r²SCAN+rVV10 gives MoKrI₃ (P6₃/mmc) a net spin moment of 0.00 Bohr magnetons per atom.
PBE predicts that KLa2TaO6 (P21/c) has a net spin moment of 0.00 Bohr magnetons per atom.
r²SCANh predicts that BaO (I41md) has a net spin moment of 0.00 Bohr magnetons per atom.
PBE gives Eu₂Pt₂In (C2/c) a net spin moment of 2.78 Bohr magnetons per atom.
PBE predicts that KCo₂S₂ (I4/mmm) has a net spin moment of 0.38 Bohr magnetons per atom.
r²SCAN+U gives CoWO₄·H₂O (P-1) a net spin moment of 0.00 Bohr magnetons per atom.
r²SCAN+U gives Ca₂Fe₃O₇ (R3m) a net spin moment of 0.00 Bohr magnetons per atom.
r²SCAN+U+rVV10 predicts that CoMoCl₅ (C222₁) has a net spin moment of 0.00 Bohr magnetons per atom.
vdW-DF-cx predicts that Mg(BF4)2 (P-3m1) has a net spin moment of 0.00 Bohr magnetons per atom.
r2SCAN gives LiBC₃ (Fmmm) a net spin moment of 0.00 Bohr magnetons per atom.
r2SCAN gives MgSiH3F9 (R3) a net spin moment of 0.00 Bohr magnetons per atom.
r2SCAN predicts that KAg₂As (I4₁/amd) has a net spin moment of 0.00 Bohr magnetons per atom.
r2SCAN gives BaFeAsH (P4/nmm) a net spin moment of 0.00 Bohr magnetons per atom.
r2SCAN gives Sc2Ni2In (P4/mbm) a net spin moment of 0.00 Bohr magnetons per atom.
PBE gives LaGaSb₂ (C222₁) a net spin moment of 0.00 Bohr magnetons per atom.
r²SCAN+rVV10 gives RbTbSe2 (R-3m) (remark: 4f moments left out) a net spin moment of 0.00 Bohr magnetons per atom.
HSE06 gives ZnBe4O5 (P21) a net spin moment of 0.00 Bohr magnetons per atom.
PBE gives Ag₂CuF₄ (P2₁/c) a net spin moment of 0.00 Bohr magnetons per atom.
r2SCAN predicts that FeRuO4 (P21/c) has a net spin moment of 0.00 Bohr magnetons per atom.
r²SCAN+rVV10 gives LiCuAl₂Se₄ (I-4) a net spin moment of 0.00 Bohr magnetons per atom.
PBE gives CsPrCdTe₃ (Cmcm) (remark: 4f moments left out) a net spin moment of 0.00 Bohr magnetons per atom.
r2SCAN gives Ni₂ZrGa (R-3m) a net spin moment of 0.00 Bohr magnetons per atom.
PBE gives VP₂O₇ (P-1) a net spin moment of 0.00 Bohr magnetons per atom.
HSE06 predicts that elpasolite Cs₂NaScF₆ (Fm-3m) has a net spin moment of 0.00 Bohr magnetons per atom.
r²SCAN+rVV10 predicts that Bi₂CdS₄ (I-42d) has a net spin moment of 0.00 Bohr magnetons per atom.
r2SCAN predicts that Y₃Pt₆Al₅ (Immm) has a net spin moment of 0.00 Bohr magnetons per atom.
r²SCAN+U predicts that Y5Fe2O12 (C2/m) has a net spin moment of 0.37 Bohr magnetons per atom.
PBEsol predicts that Ti₆TlBi (Pm-3) has a net spin moment of 0.00 Bohr magnetons per atom.
r²SCAN+rVV10 gives TiTa3Tc (I4mm) a net spin moment of 0.00 Bohr magnetons per atom.
r²SCAN+U gives HoCu3Fe4O12 (Im-3) (remark: 4f moments left out) a net spin moment of 0.00 Bohr magnetons per atom.
r2SCAN predicts that LuScAg₂Si₂ (P-6m2) has a net spin moment of 0.00 Bohr magnetons per atom.
PBE gives YIrPtSi₂ (P4/nmm) a net spin moment of 0.00 Bohr magnetons per atom.